Bi substituting for P (site 2 of 2) in Nb2AsP [C2] (1 in 9) was studied in HSE06 (remark: doubtful: it includes the strain energy of another functional's geometry), where its energy of substitution equals 3.7 eV.

The point defect Ag<sub>Pt</sub> in PtTi<sub>2</sub> [I4/mmm, #139] (1 of 9 replaced) was studied in HSEsol, where its average DOS within approximately ±0.4 eV of the Fermi level equals 0.435 states/eV per atom.

Within LDA, the Ga<sub>3</sub>FeMg<sub>2</sub> (10-10) surface [P6<sub>3</sub>/mmc, #194] (13.5 Å thick film) (remark: doubtful) is found to have a spin polarization near the Fermi level of -22.62 %.

Within HSE06, the (010) surface of Cu2I3 [Cc] (18.4 Å film) is found to have a calculated band-gap energy of 0.0 eV.

Within r2SCAN+D3(BJ)-ATM, the Pd<sub>2</sub>RhY<sub>3</sub>Mg<sub>3</sub> (10-10) surface [P-62m, #189] (19.0 Å thick film) is found to have an average DOS within approximately ±0.2 eV of the Fermi level of 0.694 states/eV per atom.

the Zn<sub>4</sub>AgAu<sub>3</sub> (11-20) surface [R-3m, #166] (11.0 Å thick film) was studied in optPBE-vdW, where its WF equals 4.8 eV.

Within GAM, ordered Cd<sub>0.6</sub>Zn<sub>0.4</sub>Te<sub>0.8</sub>Se<sub>0.2</sub> [Cm, #8] is found to have a ΔH<sub>f</sub> of -0.4 eV per atom.

caesium silver bismuth chloride [I4/m, #87] was studied in PBEsol, where its compression modulus equals 29 GPa.